When P substituting for S in Zr3SSe4Te (space group P3m1) (1 in 4) is calculated with vdW-DF2 (remark: doubtful: it includes the strain energy of another functional's geometry), the substitutional energy is 1.89 eV.

When the (001) surface of FInO₃Se (space group No. 2) (d_slab = 13.1 Å) is calculated with r2SCAN, the IP is 7.28 eV.

We ran r2SCAN on the point defect N_P (6-fold site) in P₂W (space group No. 12) (site fraction 1/24) and found that its substitutional energy is 1.74 eV.

When the (101) surface of scheelite-type O₄VY (d_slab = 13.7 Å) is calculated with r2SCAN, the IP is 6.16 eV.

We ran HSE03 on the (112̄0) surface of BeHgS₄Zn₂ (space group No. 160) (d_slab = 9.4 Å) and found that its computed bandgap is 2.51 eV.

When the neutral point defect Teᵢ in CdHg₂Te₄Zn (space group No. 115) (supercell size: 32 atoms) is calculated with r2SCAN+rVV10, the computed largest gap near EF is 0.542 eV and the computed occupied-unoccupied gap is 0.542 eV.

We ran r2SCAN+rVV10 on the point defect Pt_Hf in 1T-HfTe₂ (site fraction 1/9) and found that its substitutional energy is 2.60 eV.

When an ultrathin sheet of S₁₀Sn₂Ti₂V (space group No. 12) (1 ML) is calculated with rVV10, the computed bandgap is 0.00 eV.

When the neutral point defect V_Rb in BrIKRb (space group No. 123) (supercell size: 32 atoms) is calculated with r2SCAN (remark: doubtful: the moment doesn't fit the electron count, so bands are partly filled on this k-mesh), the net spin magnetic moment per cell is 0.762 μB and the largest atomic spin magnetic moment is 0.100 μB.

We ran revTPSS on the point defect Al_Ga in CoGaSn (space group No. 216) (site fraction 1/8) (remark: doubtful: it includes the strain energy of another functional's geometry) and found that its substitutional energy is -0.15 eV.

We ran PBEsol on a (112̄0) slab of AcNaTe₂ (roughly 9 Å in thickness, a {110} face of the cubic parent, outermost actinium substituted with lanthanum) and found that its mean distance to the closest neighbouring atom is 3.110 Å, its height difference Δz between the highest and lowest atoms is 7.220 Å and its substituent–host nearest-neighbor distance in the film is 3.070 Å.

When the point defect In_Cd (site 4 of 7) in Cd₇SSe₂Te₄ (space group No. 8) (site fraction 1/14) is calculated with LDA, the computed occupied-unoccupied gap is 0.000 eV.